First-principles data

compound & symmetry & case & functional & remark & result \\
\hline
Y2Sc2InN5 & I4mm & - & PBE & - & calculated band gap 0.32 eV \\
MgPb$_{2}$Se$_{2}$Te & P-3m1 & - & PBE & - & hole mass (harmonic mean over directions) 0.223 m_e \\
NiNa$_{2}$GeO$_{4}$ & P-3m1 & - & PET-OMat-S (machine-learned potential) & - & lowest optical phonon at the zone centre (negative if imaginary) -155.0 cm⁻¹ \\
ZnMg$_{2}$CdS$_{3}$Se & Cm & ε$_{biax}$ = -1.2% in the (001) plane & PBEsol & - & volume 22.8 Å³ per atom \\
Ga$_{3}$LuO$_{6}$ & Cm & ε$_{biax}$ = -1.2% in the (010) plane & PBE & - & electron effective mass 0.27 electron masses \\
MoW$_{3}$GeSi$_{7}$ & I4mm & - & PBEsol & - & density of states within about 0.4 eV of the Fermi level 0.149 states/eV per atom \\
NbAlO$_{4}$ & P2$_{1}$ & - & WC & doubtful & hole mass (harmonic mean over directions) 2.447 m_e \\
Co$_{2}$GeSi & P2$_{1}$ & - & PBE & - & shortest distance from Co to its first shell of neighbours 2.326 Å; longest distance from Co to its first shell of neighbours 2.832 Å \\
Sc2Bi2Te3 & R-3m & - & PBE+D3(BJ) & - & formation energy -0.26 eV per atom \\
ordered Mg$_{0.5}$Cd$_{0.5}$Cl$_{2}$ & - & freestanding sheet, +4% in-plane uniaxial strain perpendicular to the shortest lattice vector & PBE+SOC & - & calculated smallest direct gap 4.302 eV \\
RuCoH3 & Cmcm & - & PBE & - & volume 7.0 Å³ per atom \\
GaN & - & 2D sheet & HSE06 & - & calculated band gap 3.58 eV \\